Simulation summary

1. barium hexafluoroplumbate(IV) (BaPbF6) [R-3, no. 148], valence-band holes: HSE06+SOC Seebeck coefficient at 900 K (doping 1e+18 per cm³) 911 μV/K, Seebeck coefficient at 900 K (doping 1e+19 per cm³) 713 μV/K, Seebeck coefficient at 900 K (doping 1e+20 per cm³) 515 μV/K, Seebeck coefficient at 900 K (doping 1e+21 per cm³) 317 μV/K
2. CdZn7Se8 [F-43m], holes: r2SCAN+SOC Seebeck coefficient at 900 K (doping 1e+18 per cm³) 676 μV/K, Seebeck coefficient at 900 K (doping 1e+19 per cm³) 478 μV/K, Seebeck coefficient at 900 K (doping 1e+20 per cm³) 285 μV/K, Seebeck coefficient at 900 K (doping 1e+21 per cm³) 121 μV/K
3. ZrSeS [P3m1, no. 156], conduction-band electrons: HSE06+SOC Seebeck coefficient at 900 K (doping 1e+18 per cm³) -726 μV/K, Seebeck coefficient at 900 K (doping 1e+19 per cm³) -554 μV/K, Seebeck coefficient at 900 K (doping 1e+20 per cm³) -358 μV/K, Seebeck coefficient at 900 K (doping 1e+21 per cm³) -173 μV/K
4. Ga2Cu2SeS3 [C2, no. 5], valence-band holes: r2SCAN+SOC (remark: The undoped crystal's own electrons and holes change the coefficient by 10 μV/K or more up to 10¹⁸ per cm³ at 900 K, and the second set's often at heavier doping and lower temperature too. Those values hang on the gap, and on giving electrons and holes the same relaxation time. r2SCAN usually makes a gap too narrow. HSE06 gives these bands a gap of 1.93 eV) Seebeck coefficient at 900 K (doping 1e+18 per cm³) 711 μV/K, Seebeck coefficient at 900 K (doping 1e+19 per cm³) 540 μV/K, Seebeck coefficient at 900 K (doping 1e+20 per cm³) 347 μV/K, Seebeck coefficient at 900 K (doping 1e+21 per cm³) 176 μV/K
5. In3AsSe3 [Pmn2_1, no. 31], valence-band holes: HSE06+SOC Seebeck coefficient at 900 K (doping 1e+18 per cm³) 621 μV/K, Seebeck coefficient at 900 K (doping 1e+19 per cm³) 467 μV/K, Seebeck coefficient at 900 K (doping 1e+20 per cm³) 271 μV/K, Seebeck coefficient at 900 K (doping 1e+21 per cm³) 98 μV/K
6. Y6SeO12 [R-3, no. 148], valence-band holes: r2SCAN+SOC Seebeck coefficient at 900 K (doping 1e+18 per cm³) 856 μV/K, Seebeck coefficient at 900 K (doping 1e+19 per cm³) 658 μV/K, Seebeck coefficient at 900 K (doping 1e+20 per cm³) 460 μV/K, Seebeck coefficient at 900 K (doping 1e+21 per cm³) 261 μV/K
7. AgLaTeS [R-3m, no. 166], valence-band holes: r2SCAN+SOC Seebeck coefficient at 900 K (doping 1e+18 per cm³) 652 μV/K, Seebeck coefficient at 900 K (doping 1e+19 per cm³) 454 μV/K, Seebeck coefficient at 900 K (doping 1e+20 per cm³) 263 μV/K, Seebeck coefficient at 900 K (doping 1e+21 per cm³) 123 μV/K
8. AlAg2BS4 [I-4, no. 82], valence-band holes: r2SCAN+SOC Seebeck coefficient at 900 K (doping 1e+18 per cm³) 790 μV/K, Seebeck coefficient at 900 K (doping 1e+19 per cm³) 592 μV/K, Seebeck coefficient at 900 K (doping 1e+20 per cm³) 395 μV/K, Seebeck coefficient at 900 K (doping 1e+21 per cm³) 203 μV/K
9. orthorhombic scandium tungstate, conduction-band electrons: r2SCAN+SOC Seebeck coefficient at 900 K (doping 1e+18 per cm³) -735 μV/K, Seebeck coefficient at 900 K (doping 1e+19 per cm³) -536 μV/K, Seebeck coefficient at 900 K (doping 1e+20 per cm³) -338 μV/K, Seebeck coefficient at 900 K (doping 1e+21 per cm³) -145 μV/K
10. orthorhombic-I hafnium(IV) oxide, valence-band holes: HSE06+SOC Seebeck coefficient at 900 K (doping 1e+18 per cm³) 866 μV/K, Seebeck coefficient at 900 K (doping 1e+19 per cm³) 667 μV/K, Seebeck coefficient at 900 K (doping 1e+20 per cm³) 469 μV/K, Seebeck coefficient at 900 K (doping 1e+21 per cm³) 275 μV/K
11. strontium pyroantimonate (Sr2Sb2O7) [Imma, no. 74], valence-band holes: HSE06+SOC Seebeck coefficient at 900 K (doping 1e+18 per cm³) 775 μV/K, Seebeck coefficient at 900 K (doping 1e+19 per cm³) 576 μV/K, Seebeck coefficient at 900 K (doping 1e+20 per cm³) 378 μV/K, Seebeck coefficient at 900 K (doping 1e+21 per cm³) 184 μV/K
12. MgSb2Te4 [R-3m, no. 166], conduction-band electrons: r2SCAN+SOC (remark: The undoped crystal's own electrons and holes change the coefficient by 10 μV/K or more up to 10¹⁸ per cm³ at 600 K and up to 10¹⁹ at 900 K, and the second set's often at heavier doping and lower temperature too. Those values hang on the gap, and on giving electrons and holes the same relaxation time. r2SCAN usually makes a gap too narrow. HSE06 gives these bands a gap of 0.48 eV) Seebeck coefficient at 900 K (doping 1e+18 per cm³) -180 μV/K, Seebeck coefficient at 900 K (doping 1e+19 per cm³) -338 μV/K, Seebeck coefficient at 900 K (doping 1e+20 per cm³) -274 μV/K, Seebeck coefficient at 900 K (doping 1e+21 per cm³) -130 μV/K
13. tetragonal LaOCl [P4/nmm], holes: r2SCAN+SOC Seebeck coefficient at 900 K (doping 1e+18 per cm³) 865 μV/K, Seebeck coefficient at 900 K (doping 1e+19 per cm³) 667 μV/K, Seebeck coefficient at 900 K (doping 1e+20 per cm³) 468 μV/K, Seebeck coefficient at 900 K (doping 1e+21 per cm³) 272 μV/K
14. AuAg2AsS4 [I-4, no. 82], valence-band holes: HSE06+SOC Seebeck coefficient at 900 K (doping 1e+18 per cm³) 370 μV/K, Seebeck coefficient at 900 K (doping 1e+19 per cm³) 574 μV/K, Seebeck coefficient at 900 K (doping 1e+20 per cm³) 384 μV/K, Seebeck coefficient at 900 K (doping 1e+21 per cm³) 195 μV/K
15. Sr3Li4Sb4 [Immm, no. 71], conduction-band electrons: r2SCAN+SOC (remark: The undoped crystal's own electrons and holes change the coefficient by 10 μV/K or more up to 10²⁰ per cm³ at 300 K, up to 10²⁰ at 600 K and up to 10²⁰ at 900 K, and the second set's often at heavier doping and lower temperature too. Those values hang on the overlap, and on giving electrons and holes the same relaxation time. r2SCAN can close a real gap. HSE06 gives these bands no gap) Seebeck coefficient at 900 K (doping 1e+18 per cm³) -10 μV/K, Seebeck coefficient at 900 K (doping 1e+19 per cm³) -11 μV/K, Seebeck coefficient at 900 K (doping 1e+20 per cm³) -18 μV/K, Seebeck coefficient at 900 K (doping 1e+21 per cm³) -38 μV/K
16. niobium dioxide fluoride (NbO2F) [Ima2, no. 46], conduction-band electrons: r2SCAN+SOC Seebeck coefficient at 900 K (doping 1e+18 per cm³) -701 μV/K, Seebeck coefficient at 900 K (doping 1e+19 per cm³) -502 μV/K, Seebeck coefficient at 900 K (doping 1e+20 per cm³) -304 μV/K, Seebeck coefficient at 900 K (doping 1e+21 per cm³) -117 μV/K
17. NbTl3S4 [I-43m, no. 217], valence-band holes: r2SCAN+SOC Seebeck coefficient at 900 K (doping 1e+18 per cm³) 773 μV/K, Seebeck coefficient at 900 K (doping 1e+19 per cm³) 575 μV/K, Seebeck coefficient at 900 K (doping 1e+20 per cm³) 377 μV/K, Seebeck coefficient at 900 K (doping 1e+21 per cm³) 183 μV/K
18. Sr5BaO6 [C2/m, no. 12], valence-band holes: r2SCAN+SOC Seebeck coefficient at 900 K (doping 1e+18 per cm³) 833 μV/K, Seebeck coefficient at 900 K (doping 1e+19 per cm³) 635 μV/K, Seebeck coefficient at 900 K (doping 1e+20 per cm³) 436 μV/K, Seebeck coefficient at 900 K (doping 1e+21 per cm³) 241 μV/K
19. Sn5Rh6B2 [P-62m, no. 189], valence-band holes: HSE06+SOC Seebeck coefficient at 900 K (doping 1e+18 per cm³) 4 μV/K, Seebeck coefficient at 900 K (doping 1e+19 per cm³) 4 μV/K, Seebeck coefficient at 900 K (doping 1e+20 per cm³) 5 μV/K, Seebeck coefficient at 900 K (doping 1e+21 per cm³) 8 μV/K
20. anatase titanium(IV) oxide, conduction-band electrons: HSE06+SOC Seebeck coefficient at 900 K (doping 1e+18 per cm³) -622 μV/K, Seebeck coefficient at 900 K (doping 1e+19 per cm³) -424 μV/K, Seebeck coefficient at 900 K (doping 1e+20 per cm³) -233 μV/K, Seebeck coefficient at 900 K (doping 1e+21 per cm³) -83 μV/K
21. NbSr2O3N [Cmcm, no. 63], conduction-band electrons: HSE06+SOC Seebeck coefficient at 900 K (doping 1e+18 per cm³) -575 μV/K, Seebeck coefficient at 900 K (doping 1e+19 per cm³) -376 μV/K, Seebeck coefficient at 900 K (doping 1e+20 per cm³) -180 μV/K
22. Ge2Ta2O7 [Cmc2_1, no. 36], conduction-band electrons: HSE06+SOC Seebeck coefficient at 900 K (doping 1e+18 per cm³) -644 μV/K, Seebeck coefficient at 900 K (doping 1e+19 per cm³) -446 μV/K, Seebeck coefficient at 900 K (doping 1e+20 per cm³) -252 μV/K, Seebeck coefficient at 900 K (doping 1e+21 per cm³) -96 μV/K
23. ordered In0.25Al0.75Sb [P-43m, no. 215], valence-band holes: HSE06+SOC Seebeck coefficient at 900 K (doping 1e+18 per cm³) 592 μV/K, Seebeck coefficient at 900 K (doping 1e+19 per cm³) 396 μV/K, Seebeck coefficient at 900 K (doping 1e+20 per cm³) 210 μV/K, Seebeck coefficient at 900 K (doping 1e+21 per cm³) 83 μV/K
24. BaCuScS3 [Cmcm], holes: r2SCAN+SOC (remark: The undoped crystal's own electrons and holes change the coefficient by 10 μV/K or more up to 10¹⁸ per cm³ at 900 K, and the second set's often at heavier doping and lower temperature too. Those values hang on the gap, and on giving electrons and holes the same relaxation time. r2SCAN usually makes a gap too narrow. HSE06 gives these bands a gap of 1.76 eV) Seebeck coefficient at 900 K (doping 1e+18 per cm³) 621 μV/K, Seebeck coefficient at 900 K (doping 1e+19 per cm³) 489 μV/K, Seebeck coefficient at 900 K (doping 1e+20 per cm³) 298 μV/K, Seebeck coefficient at 900 K (doping 1e+21 per cm³) 133 μV/K